## (101) surface of α-cristobalite SiO2 with 4.9 Q³ silanols/nm², band of the O-H stretch of hydrogen-bonded OH bonded to Si (the 3rd highest in wavenumber of 3 such; one mode per cell) at the reacting site after the step O-SiMe3* + Sn(NMe2)4 → O-Sn(NMe2)3* + SiMe3(NMe2) (earlier: SiMe3(NMe2) binds at O-H and loses NMe2 as HNMe2), A_cell = 1.6 nm²
DFT (PBEsol) results
remark: such values missed their lab check in r2SCAN+rVV10; the product may have lower forms
ω_harm: 2510 cm-1

## baddeleyite-type HfO2, lanthanum incorporated on the hafnium sublattice paired with hydrogen at an interstitial site, charge -2, C1 symmetry, local vibrational mode: the 3rd highest of 3
r2SCAN meta-GGA results
harmonic vibrational wavenumber: 976 cm-1
harmonic mode frequency ω (96-site supercell, Brillouin zone sampled at one point): 980 cm-1
harmonic wavenumber after ¹⁶O → ¹⁸O isotopic substitution of one oxygen atom 2.30 Å from the defect's hydrogen: 972 cm-1